Within DFT (LDA), C7H8O2Te (P-1) is found to have a theoretical direct gap Eg,dir of 2.036 eV. Li2MgCdSb2 (P-4m2) was studied in DFT (r2SCAN), where its θD from the mean sound velocity equals 282.4 K. Within rVV10, C29H23OP (Cc) (remark: without LO-TO splitting) is found to have a top zone-centre optical mode of 3134 cm^-1. Within DFT (PBEsol), Ag7Si2 (P-3m1) is found to have a formation energy of 0.12 eV per atom. Ga4BP5 (I-4m2) was studied in GFN1-xTB (tight binding), where its bulk elastic modulus equals 81 GPa. GaAlAsBi (Pmn2_1) was studied in r²SCAN+rVV10, where its density of states N(E) averaged over approximately EF ± 0.2 eV equals 0.018 states/eV per atom. Mg2Pb2SSe3 (P3m1) was studied in DFT (r2SCAN), where its electron effective mass m* equals 0.67 m_e. Cu2SiSe3 (Cc) (+1.5% (100) biaxial strain) was studied in LC-ωPBE, where its lowest photon energy hν with α ≥ 10 μm⁻¹ equals 6.321 eV, its optical reflectance for 589 nm light equals 15.16 %, its real part of the complex refractive index at 589 nm equals 2.275, its k (589 nm) equals 0.000, its real part of the complex refractive index at 193 nm equals 3.319 and its k (193 nm) equals 0.274. Within hybrid DFT (HSE06), Fr2NiH4 (I4/mmm) (external pressure of 4.5 GPa) is found to have a theoretical direct gap Eg,dir of 2.903 eV and a median photon energy hν for optical transitions of 9.527 eV. RhCu2Al4 (C2/m) was studied in PET-OMat-S (machine-learned potential), where its formation energy equals -0.30 eV per atom. YMn2B6 (Immm) was studied in DFT (r2SCAN), where its theoretical band-gap energy equals 0.00 eV. CmO2 (Fm-3m) was studied in EV93, where its magnetic moment equals 2.00 μ_B/atom. Mn4ZnGaC2 (P-6m2) was studied in BEEF-vdW, where its cell volume per atom equals 11.3 Å³/atom. VPd3 (Pm-3m) (-0.5% biaxial strain in the (001) plane) was studied in rSCAN (remark: doubtful: the cells may be in different spin or electronic states, so their differences needn't come from the stated change), where its magnetic moment equals 0.36 μ_B/atom. Within DFT (LDA), Ba2SrCaTe4 (P2/m) is found to have a cell volume per atom of 36.6 Å³/atom. Within DFT (PBEsol), tricalcium diarsenide (Ca3As2) (P6_3/mmc) is found to have a bulk elastic modulus of 38 GPa. Within PET-OMat-S (machine-learned potential), UMo6S8 (R-3) (+1% biaxial strain in the (10-10) plane) is found to have an E_strained − E_unstrained of 2.225 meV atom⁻¹ and a direction-averaged in-plane stress σip (positive for tension) of 1.892 GPa. In2SSe2 (Cc) was studied in optB88-vdW, where its cell volume per atom equals 29.4 Å³/atom. strontium digallide (SrGa2) (P6/mmm) (uniaxially strained by +1.5% along [1-100]) was studied in DFT (r2SCAN), where its density of states N(E) averaged over approximately EF ± 0.2 eV equals 0.391 states/eV per atom, its avg. Fermi velocity vF equals 5.925 10⁵ m/s, its E_strained − E_unstrained equals 2.075 meV atom⁻¹ and its axial stress under uniaxial loading (tensile positive) equals 1.737 GPa. Within RPA@r²SCAN, HfMoS3Te (P3m1) is found to have a formation energy of -0.92 eV per atom. Zr3Ge (Pm-3n) (lattice fixed to that of Nb3Ge) was studied in DFT (PBEsol), where its average nearest-neighbor distance equals 2.626 angstrom and its mean distance d_avg of the 14 nearest atoms from the Zr site equals 2.965 angstrom. Within DFT (PBEsol), Hf4CoCu3 (Pmm2) is found to have a formation energy of -0.21 eV per atom. Ag8Sn (I4/mmm) was studied in PET-OMat-S (machine-learned potential), where its elastic constant C44 equals 31.26 GPa, its ν_VRH equals 0.394, its polycrystalline longitudinal sound velocity equals 3.310 km s⁻¹, its transverse elastic wave velocity in the polycrystal equals 1.387 km s⁻¹ and its θD from the mean sound velocity equals 176.6 K. Mg2CdZnO4 (Pm) (uniaxially strained by +0.8% along [100]) was studied in DFT (PBEsol), where its cell volume per atom equals 12.9 Å³/atom.